Computed values

Calculations on the (110) facet of orthorhombic WMoSi4 (space group Cmme) (7.8 Å slab) with PBEsol yield an average nearest-neighbor distance of 2.462 angstrom, a film thickness (nucleus to nucleus) of 7.289 angstrom and a min. internuclear distance of 2.358 angstrom.

With PET-OMAD-S (machine-learned potential), we obtain for the (001) surface of rock-salt HfC (space group Fm-3m) (18.4 Å film) a surface formation energy of 1.91 J/m^2. When HfC (phase not stated) is measured, the mean surface energy is 1.825 J/m² (1773 K, multiphase equilibrium).

Calculations on Si substituting for B in BSb (space group F-43m) (1 in 16) with PW91 (remark: doubtful) yield a total spin magnetic moment of the cell of 0.332 Bohr magnetons and a largest local magnetic moment (spin contribution) of 0.031 Bohr magnetons.

Calculations on Ge substituting for In (next to 4 P) in In2Al3P4As (space group R3m) (1 in 8) with PBE (remark: doubtful: it includes the strain energy of another functional's geometry) yield an energy of substitution of 1.10 eV.